Simulation summary

r²SCAN predicts that an O atom (bonded to 2 Ga and 1 Zn; 2.77 Å from the defect) at interstitial H (charge -1; as H on metal; nearest metals Ga at 1.6 Å, Ga at 2.1 Å, Zn at 3.3 Å, In at 3.3 Å and Ga at 3.3 Å) in a-InGaZnO4 (remark: such values missed their lab check; a learned potential made the glass; usually not the lowest form at this charge) has a ¹⁷O QCC (C_Q) of 3.24 MHz and an electric field gradient asymmetry parameter of 0.67.